[DFT (PBEsol)] PtNiSi2 in Pmn21, (100) surface, 10.6 Å film (remark: doubtful: it includes the strain energy of another functional's geometry): specific surface energy = 1.84 J m-2